With LAK on r2SCAN geometries, we obtain for Ce:MgZnO$_{2}$ (Pmc2₁) at [Ce] = 6.6×10²⁰ cm⁻³, i.e. 3.12% of the Zn sites (ordered alloy, periodic array of neutral dopants, at the undoped r2SCAN lattice, no spin-orbit coupling) (remark: the same calculation in HSE06 missed its lab check) a rigid-band blue shift of the absorption edge of the undoped host at the same electron density of 0.746 eV, an optical effective mass of the undoped host in the rigid-band approximation at the same electron concentration of 0.441 m_e and an unscreened free-carrier plasma energy from rigid filling of the undoped host's conduction bands to the same electron concentration of 1.44 eV.
With PBE0-D3(BJ) on r2SCAN+rVV10 geometries, we obtain for one triplet O2 molecule in amorphous GeS$_{2}$ network (at one cell's bottleneck, centred 2.42 Å from the nearest atom of the undisturbed glass, closest contact O to S 2.94 Å) (remark: not checked against measurements; a learned potential made the glass; the search can miss sites where the gas takes an electron or reacts; the top is approximate, as no saddle converged) a percolation barrier for permeation through the glass, measured from the free gas of 0.48 eV and a migration barrier from the lowest-energy site to the highest saddle point on the most favorable path through the glass of 0.65 eV.
Calculations on P on N's site next to interstitial Ga in wurtzite GaN (space group P63mc) (charge +3, Cs symmetry, local vibrational mode: the highest of 3, mainly a stretch of Ga-P, in a phonon gap) with HSE06 at r2SCAN's lattice (remark: its lab check passed, but had no case like this) yield an ω$_{harm}$ of 451 cm⁻¹.
Calculations on Al diffusion along the Σ17 (530)[001] symmetric tilt grain boundary in bcc Mo with r²SCAN (remark: this method missed its lab check; may depend on the cell's width) yield an activation energy for migration of the Al interstitial or interstitialcy along [3$\bar{5}$0] of 1.85 eV.
With HSE06-D3(BJ)//r2SCAN+rVV10, we obtain for the ligand transfer F* + Si(CH3)3(OCH3) → OCH3* + SiF(CH3)3, which hands OCH3 to a top Si atom (originally bonded to 3 O and 1 F) on α-cristobalite SiO2(101) with 4.9 F per nm² (1.63 nm² cell) (remark: r2SCAN+rVV10 missed its lab check on barriers; a higher saddle may lie on the way) an intrinsic activation energy (relative to the adsorbed reactant) of 1.23 eV, a transition-state energy relative to the separated reactants of 0.74 eV, an activation energy of the reverse reaction, measured from the adsorbed products of 1.38 eV and an effective barrier including desorption, defined as the largest rise from any state to a later state of 1.23 eV.
With B3LYP-D4/C-PCM, we obtain for the aqueous oxidation of the Si-Sb bond of SiH2(OH)-SbH2 (a cluster model of antimony-doped silicon) by H2O2 with NH3 (3 further explicit waters, etchant at 1 mol/L, its parts already together, multistep oxidation) (remark: this method missed its lab check) a Gibbs free energy rise ΔG (25 °C, between the two barrier-defining points of ωB97M-V) of 57.7 kJ mol⁻¹.
With rev-vdW-DF2 on r2SCAN+rVV10 geometries, we obtain for one Kr atom in amorphous SnO$_{2}$ network (at one cell's bottleneck, in a ring of 5 Sn and 5 O atoms, centred 1.62 Å from the nearest atom of the undisturbed glass, closest contact Kr to O 2.47 Å) (remark: not checked against measurements; a learned potential made the glass; bonds of the glass change) a percolation barrier for permeation through the glass, measured from the free gas of 5.11 eV and a migration barrier from the lowest-energy site to the highest saddle point on the most favorable path through the glass of 4.62 eV.
With HSE06, we obtain for chlorine on a lattice site (Cl$_\text{C}$) in cubic diamond (C) (net spin 2 μB at charge +1 and 3 μB at charge 0) (remark: the spin is unsure; the carrier changes its orbital on the way; from an extrapolated curve; such barriers missed their lab check, and real ones can be far lower) a ΔE$_{b}$ for electron capture, q = +1 (classical, from potential energy curves along the configuration coordinate) of 1.21 eV and a classical hole-capture energy barrier from the crossing of the configuration-coordinate curves, initial charge 0 of 1.34 eV.
With r²SCAN, we obtain for a Zn atom (bonded to 3 O; to 4 O without the defect; 1.72 Å from the defect) at an O vacancy with one H 2.9 Å away (charge -1; as H on metal; the missing O was bonded to 1 Ga and 3 Zn; the metals nearest to the vacant site are Zn at 1.7 Å, Ga at 1.7 Å, Zn at 1.7 Å, Zn at 2.6 Å and Zn at 2.9 Å) in amorphous In-Ga-Zn-O (In:Ga:Zn = 1:3:6) (remark: such values missed their lab check; a learned potential made the glass; metals trap two of the electrons, and in HSE06 such forms are almost never as stable as charge +1) a ⁶⁷Zn quadrupole coupling constant (C_Q) of 13.6 MHz and an EFG asymmetry parameter η of 0.84.
With HSE06, we obtain for bismuth at the niobium position (Bi$_\text{Nb}$) in zeta-Nb$_{2}$O$_{5}$ (remark: a further charge may be stable) a most positive thermodynamically stable charge state of 1 e and a lowest stable charge state q of -2 e.
Calculations on single Ca atom on free-standing ML 1T-TiS$_{2}$ with a top-bottom S vacancy pair at the shortest possible separation with rev-vdW-DF2 on r2SCAN+rVV10 geometries (remark: the same calculation in r2SCAN+rVV10 missed its lab check; includes a lasting relaxation of the sheet; the empty opening is metastable; the highest hop lies on one face, not in the crossing) yield a relative energy of the permeation transition state (reference: isolated atom) of -2.70 eV and a saddle-point energy for permeation through the sheet, relative to an adatom on the pristine sheet of 1.91 eV.
With PBE0-D3(BJ)//ωB97X-D3(BJ), we obtain for the gas-phase ion-pair formation e⁻ + Sc(vinyl)3 → Sc(vinyl)2⁺ + C2H3⁻ + e⁻ (remark: not checked against measurements) a thermochemical threshold at 0 K of 8.45 eV.
Calculations on an ordinary Si–Si bond with 2 extra H atoms near the interface of Si$_{4}$O$_{5}$N$_{2}$ with Si(001) (0.1 Å into the amorphous Si4O5N2 from interface 2) with r²SCAN (remark: one site in one model; one charge is only metastable; the passivant doesn't stay bonded at the defect; the defect moves or rebonds away from this site; the same calculation in HSE06 missed its lab check) yield a +2/0 trap level above the silicon valence band edge of -0.46 eV.
Calculations on the adsorbed-state conversion of Hf(NH$_{2}$)Br$_{4}$ into Hf(HBr)(NH)Br$_{3}$ on (100)-oriented HfN with hafnium/nitrogen surface termination with harmonic transition-state theory on rev-vdW-DF2 (remark: this method missed its lab check on barriers) yield a log10(k$_{1}$/s⁻¹), forward step, T = 200 °C of -3.2, a log10(k$_{1}$/s⁻¹), forward step, T = 300 °C of -0.1, a log10(k$_{1}$/s⁻¹), forward step, T = 400 °C of 2.0 and a log₁₀ of the backward rate constant k$_{b}$ (s⁻¹) at 300 °C of 12.4.
With r2SCAN+rVV10, we obtain for the reaction Si-O + H2 → Si-H + H-O of one molecule with one Si-O bond in amorphous Zn2SiO4 (at one 1.62 Å bond picked for a low transition state, with the attacked Si bonded to 4 O, and the leaving O to 1 Si and 2 Zn at angles of 120° and 141° to the bond) (remark: a learned potential made the glass; other bonds change too; reducing the cations instead may be far more favourable; the attacked bond doesn't fully break) a zero-point energy correction to the reaction energy (relative to the free gas and the empty glass) of 0.24 eV.
With r2SCAN on r2SCAN+rVV10 geometries, we obtain for 2H-phase MoSe$_{2}$ (P63/mmc) with 4.17% Sn-for-Mo substitution (dopant concentration 6.7×10²⁰ cm⁻³) (bulk layered crystal, periodic array of neutral dopants, at the undoped r2SCAN+rVV10 lattice, no spin-orbit coupling) (remark: not checked against measurements) a calculated mean energy of the minority-spin in-gap impurity band above the valence band maximum of 0.29 eV, a calculated lower edge of the minority-spin impurity band in the gap relative to the VBM of -0.01 eV, a calculated upper edge of the minority-spin impurity band in the gap, measured from the valence band maximum of 0.45 eV, an electron filling of the in-gap impurity band (minority spin) of 33 %, a Sn contribution to the minority-spin impurity band in the band gap of 2 % and a percentage of the dopant-induced minority-spin band in the gap residing on the atoms next to tin of 7 %.